Computed values

formula, space group, case, method, remark, E_form [eV]
Y4GaN3, P63/mmc, "neutral N interstitial, 48-atom cell, from the pure elements", r2SCAN+D3(BJ), -, -0.20
Hf₃FeCo₂, "P3̄m1, #164", "neutral Fe vacancy defect, 36-atom cell, from the pure elements", MACE-MPA-0 (machine-learned potential), -, 1.14
TiTaNb, "P3m1, #156", "neutral Ta-on-Nb antisite, 27-atom cell, from the pure elements", r²SCAN, -, 0.07
Ti₂S₃, "P3̄1c, #163", "neutral Ti vacancy defect (site 1 of 3), 40-atom cell, Ti-rich", HSE06, doubtful: it includes the strain energy of another functional's geometry, 3.35
Mg₁₄GaSn, "P6̄m2, #187", "neutral Mg self-interstitial, 32-atom cell, from the pure elements", LDA, doubtful: it includes the strain energy of another functional's geometry, 1.11
HfSn₂S₃Se₃, -, "neutral Sn-on-Se antisite (next to 2 Hf and 1 Sn) in a sheet, 27-atom cell, from the pure elements", r2SCAN+SOC, doubtful: it includes the strain energy of another functional's geometry, 2.30
V2SiN2S2, P-6m2, "neutral Si interstitial, 28-atom cell, from the pure elements", r²SCAN, doubtful, 7.61
Sn4S3Se4Te, Pm, "neutral S vacancy (site 3 of 3), 24-atom cell, from the pure elements", mBEEF, doubtful: it includes the strain energy of another functional's geometry, 1.42
LaPdBi₂, "C2/m, #12", "neutral La self-interstitial, 32-atom cell, from the pure elements", WC, doubtful: it includes the strain energy of another functional's geometry, 0.70
Ti₇Co₃, "P6₃mc, #186", "neutral H interstitial, 40-atom cell, Ti-rich", LDA, doubtful: it includes the strain energy of another functional's geometry, -0.67
La₂Co₄Ge₃As, "P4mm, #99", "neutral As self-interstitial, 30-atom cell, from the pure elements", GGA-PBEsol, -, 2.55
TaIrO4, C2/m, "neutral Ir-on-Ta antisite, 48-atom cell, from the pure elements", GGA-PBEsol, doubtful, 8.41
Ti₄AlC₂S, "P6̄m2, #187", "neutral Ti vacancy defect (site 1 of 2), 32-atom cell, from the pure elements", GGA-PBEsol, -, 5.25
In₃Ga₃P₄As₂, "Pmm2, #25", "neutral O interstitial, 24-atom cell, from the pure elements", LAK, doubtful: it includes the strain energy of another functional's geometry, -1.60
Zn₃GaAl₁₂, "P4/mmm, #123", "neutral Ga-on-Al antisite (site 5 of 5), 32-atom cell, from the pure elements", PET-OMat-S (machine-learned potential), -, 0.08
RbAsO₂, "Pbcm, #57", "neutral Rb vacancy defect, 32-atom cell, from the pure elements", AM05, doubtful: it includes the strain energy of another functional's geometry, 4.20
Sc5In2Al, I4/mmm, "neutral Sc interstitial, 32-atom cell, from the pure elements", vdW-DF2, doubtful: it includes the strain energy of another functional's geometry, 2.30
TiNb₂WAl₁₂, "Cmm2, #35", "neutral W-on-Nb antisite (site 2 of 2), 48-atom cell, from the pure elements", optB88-vdW, doubtful: it includes the strain energy of another functional's geometry, 1.08
HfNi₄Au, "F4̄3m, #216", "neutral Au-on-Ni antisite, 24-atom cell, from the pure elements", MACE-MPA-0 (machine-learned potential), -, 0.65
Mg₄RhCu₃, "P4/mmm, #123", "neutral Rh-on-Cu antisite (site 1 of 3), 32-atom cell, from the pure elements", PET-MAD-S 1.6 (machine-learned potential), -, -1.17
HfZrNb₂N₄, "P6̄m2, #187", "neutral Hf vacancy defect, 32-atom cell, from the pure elements", HSE06, doubtful: it includes the strain energy of another functional's geometry, 1.75
YRh₂PdGa₄, "R3̄m, #166", "neutral Ga-on-Pd antisite, 32-atom cell, from the pure elements", PET-MAD-S 1.6 (machine-learned potential), -, 1.76
HgZnTe2, C222, "neutral Te-on-Zn antisite (site 2 of 2), 24-atom cell, from the pure elements", r2SCAN+D4, doubtful: it includes the strain energy of another functional's geometry, 2.48
Al4HfZr2C6, R3m, "neutral C vacancy (site 4 of 6), 52-atom cell, from the pure elements", MACE-MPA-0 (machine-learned potential), -, 1.22